Computed values

crystal, space group, case, method, principal ¹⁷O hyperfine value (smallest in size) [MHz], principal ¹⁷O hyperfine value (middle in size) [MHz], principal ¹⁷O hyperfine value (largest in size) [MHz], core-polarization part of the isotropic ¹⁷O hyperfine coupling [MHz]
α-Al2O3, R-3c, "Pd on Al's site, charge -2, spin 1/2, about C1 symmetry, nucleus: O with 3 Al at 1.78 to 1.88 Å and 1 Pd at 2.41 Å, 2.41 Å from the atom with the most spin", HSE06, -8.78, -8.86, -19.9, 2.47